Simulation summary

With r²SCAN + SOC, we obtain for SrSeF₆ [Fm-3m] a spin splitting of the valence band of 0.00 meV, a valence-band spin-splitting strength αv of 0.00 eV Å, a CB split-off energy of 0.39 eV, a conduction-band spin splitting of 0.00 meV and a conduction-band spin-splitting coefficient α of 0.00 eV Å. Calculations on PdBe4Al [F-43m] with DFT (r2SCAN) yield an interband part of Im ε(ω) at a photon energy of 3 eV of 17 and an interband part of Im ε(ω) at a photon energy of 5 eV of 10. With DFT (r2SCAN), we obtain for Ti₆Rh₅Pd [Immm] an average net Bader charge per Ti atom of 1.39 e, an average net Bader charge per Rh atom of -1.43 e and an average net Bader charge per Pd atom of -1.23 e. Calculations on NiPdZnAl [P4mm] with DFT (r2SCAN) yield a G of 51.5 GPa, a Young's modulus of 140 GPa, a Poisson's ratio σ of 0.36, a ρ of 8.31 g/cc, a bulk modulus of 167 GPa and a universal anisotropy index (5G_V/GR + KV/KR − 6) of 4.7.